Computed values

formula; symmetry; functional; remark; DOS near E_F (about ±0.4 eV) [states/eV per atom]
Ge3Ir2Ti3; #189; r2SCAN+SOC; doubtful: the average over energy may be far from the value at the Fermi level itself, and can even change the other way; 0.582
alpha′-Ag3In; Pm-3m; r2SCAN-L; doubtful; 0.326